DFT results

rutile tin dioxide, Sn-site Bi (Bi_Sn), charge state -1 by r2SCAN => Bader charge of O (mean over 2 atoms 2.2 Å from the defect's centre) -1.27 e, Bader charge of O (mean over 4 atoms 2.3 Å from the defect's centre) -1.28 e, Bader charge of Sn (mean over 2 atoms 3.3 Å from the defect's centre) 2.58 e, Bader charge of O (mean over 4 atoms 3.6 Å from the defect's centre) -1.29 e, Bader charge of Sn (mean over 3 atoms 3.8 Å from the defect's centre) 2.57 e
β-Ga2O3 (C2/m) with Hf on 4.17% of the Ga sites (1.6×10²¹ cm⁻³), periodic array of neutral dopants, site beside 6 O, at the undoped r2SCAN lattice, site symmetry m, no spin-orbit coupling by r2SCAN (remark: the same calculation in HSE06 missed its lab check) => calculated change in the band gap (undoped host with as many electrons in jellium) -0.020 eV, rise of the absorption edge (undoped host with as many electrons in jellium) 1.356 eV, optical effective mass (undoped host with as many electrons in jellium) 0.483 m_e, unscreened plasma energy (undoped host with as many electrons in jellium) 2.13 eV
non-crystalline SiOCN with 11 atom % H (represented by Si40O40N18C10H14), reaction Si-C + HF → Si-F + H-C of one molecule with one Si-C bond, at the bond with the most stable TS found by PBE0-D3(BJ) on r²SCAN+rVV10 geometries (remark: barely checked against measurements; the glass is a bond-switching model; probably about 0.2 eV too low, to judge by coupled cluster on molecules) => activation barrier (from the molecule's lowest state beside the bond) 1.15 eV
B3 (zinc blende) Zn0.67Mg0.33O containing 4.17 at.% substitutional Na (cation-site basis) and 2.08% compensating V_O (O-site basis), fully relaxed Zn30Mg16Na2O47 supercell, one special quasi-random structure by r²SCAN+rVV10 => effective coordination number of Zn 3.9, mean bond length of Zn 1.963 Å, effective coordination number of Mg 4.0, mean bond length of Mg 1.960 Å, effective coordination number of Na 3.5, mean bond length of Na 2.179 Å